Simulation summary

## Pb₃S₂Br₂ (C2/m, no. 12)
PBEsol results
CBM effective mass: 0.30 m0

## C₁₀H₁₄FeN₄O₁₂ (P-1, no. 2)
rVV10 results
remark: without LO-TO splitting
highest optical phonon frequency at Γ: 3498 cm^-1

## C₂₆H₁₇I₂NO₄ (P-1, no. 2)
LDA results
CBM effective mass: 3.24 m0

## RuCoCuAl (P4mm, no. 99), sheared by +4.5% between the [001] and [110] axes
PBEsol+SOC results
density of electronic states g(E) within roughly 0.2 eV on either side of the Fermi level: 1.182 states/eV per atom
maximum local spin moment: 1.018 μB
maximum absolute local orbital moment: 0.066 μB

## FeCu₃Ni₃ (I4mm, no. 107)
PET-OMat-S (machine-learned potential) results
bulk modulus B: 165 GPa

## Sc₂TiN₃ (P-3m1, no. 164), using the Sc₂HfN₃ cell parameters
HSE06 results
calculated bandgap energy: 0.00 eV

## Ca4Ir2PdPtN4 (Fmmm)
PBEsol+SOC results
calculated bandgap energy: 0.00 eV

## wolframite-type GaTaO4 (P2/c)
PBEsol results
θD from elastic constants: 499.7 K

## Rh₂HgGa (P4₂/mmc, no. 131)
PBEsol results
remark: doubtful
density of electronic states g(E) within roughly 0.4 eV on either side of the Fermi level: 0.482 states/eV per atom

## K₂CoTe₂ (Ibam, no. 72), antiferromagnetic order between adjacent (010) planes
HSE06 results
maximum local spin moment: 2.454 μB

## Ni₃Cu₆Sn₂Bi (P3m1, no. 156)
r2SCAN results
formation energy: 0.12 eV/atom

## xenon (Xe) (P6₃/mmc, no. 194)
LAK results
median of the energy distribution of optical transitions: 10.58 eV

## Ti₂NbWCo₄Al₄ (Cm, no. 8)
SevenNet-l3i5 (machine-learned potential) results
mean atomic volume: 13.8 Å^3/atom

## YAgTe₂ (C2/m, no. 12)
r2SCAN results
mean bond length between the Te site and its 5 nearest neighbours: 2.994 Å

## SnGe₂SiO₈ (P-4, no. 81)
HSE06 results
energy at which optical absorption first reaches 10 per micrometre: 5.678 eV
reflectance at 589 nm: 5.855 %
refractive index at 589 nm: 1.639
imaginary part of the refractive index at 589 nm: 0.000
refractive index at 193 nm: 1.918
imaginary part of the refractive index at 193 nm: 0.677

## Zr₂WTi₂C₅ (R3m, no. 160), +2% [0001] uniaxial strain
r2SCAN results
average strain perpendicular to the loading direction: -0.436 %

## Ca₂Pb₄Se₃S₃ (P2/m, no. 10)
HISS results
calculated bandgap energy: 1.72 eV

## Ag2Al (Pmmn), -1.5% biaxial strain in the (001) plane, other dimensions held
PBEsol results
density of electronic states g(E) within roughly 0.2 eV on either side of the Fermi level: 0.312 states/eV per atom
strain energy: 5.706 meV atom⁻¹
average in-plane stress (tensile positive): -3.917 GPa

## ScHfN (P-6m2), at 2.5 GPa
LAK results
density of electronic states g(E) within roughly 0.2 eV on either side of the Fermi level: 0.346 states/eV per atom

## In2Se (P-3m1)
WC results
remark: doubtful
average vF: 7.834 10⁵ m/s

## Sr₂TiMoO₆ (Fm-3m, no. 225)
LAK results
mean atomic volume: 12.6 Å^3/atom

## VW3S7Te (P3m1)
HISS results
calculated bandgap energy: 0.00 eV

## BaTi₂AlO₆ (Cm, no. 8), -2% [001] uniaxial strain
PBEsol results
mean atomic volume: 10.9 Å^3/atom

## CaPdO3 (P63mc), on the lattice of CaNiO3
PBEsol results
remark: doubtful
hole effective mass (harmonic mean over directions): 2.201 m0